First-principles data

Crystal	System	Theory	Remark	Result
the reaction CCCC* → 2 C2* on Ru(10-15)	-	rev-vdW-DF2	this method missed its lab check	activation barrier from the adsorbed reactant 0.53 eV
the reaction CO* → C* + O* on Rh(111) precovered with 4.0 C per nm²	1.01 nm² cell	RPBE//rev-vdW-DF2	the layer rearranges into a higher form than its reference, and a lower one may exist	activation barrier from the adsorbed reactant 3.60 eV; reverse activation barrier from the separately adsorbed products 1.60 eV; energy of the transition state relative to the gas-phase reactant 2.18 eV; energy of the transition state less that on the clean surface, both relative to the gas 0.72 eV